Computed values

ordered In₀.₂₅Ga₀.₂₅Al₀.₅N in P3m1, trigonal, v_In⁰ (site 2 of 2), 48-atom cell by DD-r2SCANH → theoretical occupied-unoccupied gap 0.974 eV, total spin moment per cell 3 μ_B, maximum spin magnetic moment on a single atom 0.694 μ_B
InAu₃ intermetallic in Fm3̄m, cubic by RPA@r2SCAN (remark: doubtful: the cell and its end members may not have kept one structure) → ΔH_mix from the Im3̄m end members Au and In -148.4 meV/atom
Ta₄Nb₂Al₇ intermetallic in R3m, rhombohedral by PBEsol+DMFT → largest long-lived d-shell local moment in the paramagnetic state 0.169 μ_B, max. d-shell μ_inst 1.745 μ_B, mass enhancement factor 1.038
AgAu₃In intermetallic in C2/c, monoclinic by HSE06 → average DOS within approximately ±0.4 eV of the Fermi level 0.249 states/eV per atom
Ti₅Co₃ intermetallic in P4/mmm, tetragonal, Hf_Ti (site 1 of 3), 1 in 20 by PBEsol → average DOS within approximately ±0.4 eV of the Fermi level 0.987 states/eV per atom, near-EF spin polarization 0.12 %, total spin moment per cell 2.266 μ_B, maximum spin magnetic moment on a single atom 0.468 μ_B
Zr₄RhGa intermetallic in I422, tetragonal by PET-OMat-S (machine-learned potential) → V/N 20 Å³ per atom
RaPo₃ (100) in P4/mbm, tetragonal, 4.1 Å film by HSE06 → ionisation energy 4.5 eV
Y₄Rh₃Bi₈ intermetallic in P4̄m2, tetragonal, Rh_Bi⁰ (site 3 of 4), 30-atom cell, from the pure elements by r2SCAN+SOC (remark: doubtful: it includes the strain energy of another functional's geometry) → formation energy 2.0 eV
YPdTl intermetallic in P31m, trigonal, Sn_Tl, 1 in 9 by HSE06 → average DOS within approximately ±0.4 eV of the Fermi level 0.463 states/eV per atom
LaPd₂Hg₂ intermetallic in Fmmm, orthorhombic by HSE06 → average DOS within approximately ±0.4 eV of the Fermi level 0.459 states/eV per atom
MgZr3 in Pmmn, (100) surface, 10.3 Å film by HSE12s → theoretical bandgap 0.0 eV
ScNiNO in Pmmm, neutral Sc vacancy, 32-atom cell by r²SCAN (remark: doubtful) → total spin moment per cell 0.002 μ_B, maximum spin magnetic moment on a single atom 1.515 μ_B